First-principles data

Task: estimate the DFT (LDA) result for the (11-20) face of InAl2Sb3 (P3m1) (t_film = 8.8 Å) (remark: doubtful).
Answer: computed band gap 0.7 eV

Task: estimate the HSE06@PBE result for the (110) face of thortveitite-type magnesium pyroarsenate (C2/m) (t_film = 5.2 Å) (remark: doubtful: differences from other cells or methods may come from unequal k-meshes, smearings or other settings).
Answer: computed band gap 5.0 eV

Task: estimate the revTPSS result for ordered W0.5Mo0.5Al3 (P-1).
Answer: computed band gap 0.0 eV

Q: What does DFT-PBE give for CuCrF4 (Cmmm)?
A: The computed band gap is 0.0 eV.

Q: What does DFT-PBE give for the (11-20) face of PtNiCuAl2 (P3m1) (t_film = 6.1 Å)?
A: The computed band gap is 0.0 eV.

Task: estimate the DFT-PBEsol result for the (010) face of NbMn (Cmmm) (t_film = 11.1 Å).
Answer: computed band gap 0.0 eV

Q: What does PBE0@PBE give for the (010) surface of Ge5Si (Imm2) (12.1 Å film, hydrogen-capped)?
A: The computed band gap is 2.1 eV.

Task: estimate the WC result for the (110) face of CoCuAl (I4mm) (t_film = 6.0 Å).
Answer: computed band gap 0.0 eV